DFT results

NiAs-type ScTe (space group P6₃/mmc), -1% uniaxial strain along [1-100] | PBEsol | lowest optical phonon at the zone centre (negative if imaginary) 119.9 cm⁻¹